| Compound | Space group | Case | Functional | Remark | Result | lab value |
|---|---|---|---|---|---|---|
| hexagonal SnIn | #187 | - | PBEsol | - | theoretical bandgap energy 0.0 eV | SnIn (phase not stated): band gap 0 eV (a metal, no gap) |
| tetragonal In5AuSc | #123 | - | PBEsol | - | mean density of states in a window of roughly ±0.2 eV centred on EF 0.426 states/eV per atom | - |
| BiO2 | C2/c | +3% biaxial strain in the (100) plane, other dimensions held | r2SCAN | - | average in-plane normal stress (+ tensile, − compressive) 5.924 GPa | - |
| orthorhombic ordered MnSe0.5Te0.5 | #59 | +1% biaxial strain in the (001) plane | PET-OMat-S (machine-learned potential) | not the ground state | E(ε) − E(0) 1.060 meV atom⁻¹; average in-plane normal stress (+ tensile, − compressive) 0.782 GPa | - |